Simulation summary

Formula & System & Method & Remark & Spin-up minus spin-down s-electron count in the atomic PAW sphere [electrons] & on-site p spin magnetisation within the PAW radius [electrons] & net spin of d character in the atom's projector augmented-wave sphere [electrons] \\
\hline
a-InGaZnO$_4$ (low density, 4.75 g/cc) & In atom (neighbours O at 2.06, 2.12, 2.13, 2.18 and 2.20 Å; nearest metal Ga at 3.01 Å; 4.63 Å from the defect) at an O vacancy (charge +1; the missing O was bonded to 2 Ga and 1 Zn; nearest metals Ga at 1.7 Å, Ga at 1.9 Å, Zn at 2.3 Å, Ga at 3.6 Å and In at 3.8 Å) & r2SCAN & a learned potential made the glass; this form is never the stable one in HSE06 & 0.005 & 0.004 & 0.001 \\